Computed values

crystal & space group & case & lab value & method & remark & formation enthalpy [eV/atom] \\
\hline
cubic Bi4Cu3Mg3 & No. 215 & - & - & r²SCAN & - & 0.11 \\
C6H6N2OSe2 & P21 & - & - & LDA & doubtful: it includes the strain energy of another functional's geometry & -0.04 \\
triclinic ordered AlTeBr0.25Cl0.25I0.5 & No. 1 & - & - & vdW-DF2 & - & -0.92 \\
triclinic Sn8Ni2Co & No. 2 & - & - & AM05 & doubtful: it includes the strain energy of another functional's geometry & -0.10 \\
tetragonal Zr5Se4 & No. 87 & - & - & GGA-PBEsol & - & -1.23 \\
orthorhombic SnCoCuAg & No. 47 & - & - & rVV10 & - & 0.20 \\
rhombohedral Ni3Mn2 & No. 166 & - & - & PET-OMat-S (machine-learned potential) & - & 0.00 \\
tetragonal InPd2Pt & No. 123 & - & - & RPA@r2SCAN & - & -0.48 \\
rhombohedral Ga4B3N7 & No. 160 & - & - & PET-OMat-S (machine-learned potential) & - & -0.45 \\
monoclinic Y6As2Sb3Bi & No. 12 & - & - & GGA-PBEsol & - & -1.26 \\
hexagonal Mg3Co2Y & No. 191 & - & - & MACE-MPA-0 (machine-learned potential) & - & 0.12 \\
CaMg5AlGa & C2/c & - & - & GGA-PBEsol & - & -0.11 \\
Pd6CoAl2 & Fmmm & - & - & GGA-PBEsol & not the ground state & -0.51 \\
MnSi2 & P4/mmm & - & - & RPA@PBEsol & doubtful: it includes the strain energy of another functional's geometry & 0.03 \\
tetragonal GaCo2Nb2As & No. 122 & - & - & MACE-MPA-0 (machine-learned potential) & - & -0.35 \\
orthorhombic NiMg2O4 & No. 74 & - & - & LDA & - & -2.20 \\
Ta2Nb3 & I4/mmm & - & - & PET-OMat-S (machine-learned potential) & - & 0.00 \\
tetragonal ordered AuIn0.5Ga0.5Te2 & No. 121 & - & - & r²SCAN & - & -0.28 \\
rhombohedral ordered Mg0.5Hg0.5MnTe2 & No. 160 & - & - & r²SCAN & not the ground state & -0.59 \\
trigonal ordered Mg0.125Zn0.875S0.625Se0.375 & No. 156 & - & - & HSE & doubtful: it includes the strain energy of another functional's geometry & -0.96 \\
BaInSiF & P4/nmm & - & - & r²SCAN & - & -1.73 \\
cubic ordered MnSe0.75S0.25 & No. 215 & - & - & GGA-PBEsol & not the ground state; doubtful & -0.22 \\
cubic HgMo3 & No. 223 & - & - & HSE & - & 0.42 \\
orthorhombic InLaCa2S4 & No. 74 & Imma ordered phase, 62% dissimilar pairs & - & TM & doubtful: it includes the strain energy of another functional's geometry & -1.79 \\
orthorhombic ordered InTe0.5Se0.5 & No. 69 & - & - & r²SCAN & - & -0.46 \\
trigonal Pt2Sn3Te10 & No. 164 & - & - & HSE06+D3(BJ) & doubtful: it includes the strain energy of another functional's geometry & -0.28 \\
CrPdNi6 & P4/mmm & - & - & PET-OMat-S (machine-learned potential) & - & 0.01 \\
orthorhombic Pd3LaGe & No. 74 & - & - & r²SCAN & - & -0.77 \\
CrFe4Rh & F-43m & - & - & LDA & doubtful & 0.02 \\
rhombohedral AlRu4Nb2Ti & No. 166 & - & - & MS2 & doubtful: it includes the strain energy of another functional's geometry & -0.58 \\
cubic CuCo4W & No. 216 & - & - & TM & doubtful: it includes the strain energy of another functional's geometry & 0.15 \\
rhombohedral molybdenum disulfide & No. 166 & - & MoS2 (molybdenite, C7, P63/mmc): formation enthalpy = -276.1 kJ/mol (298.15 K) & r2SCAN+D3(BJ) & - & -0.77 \\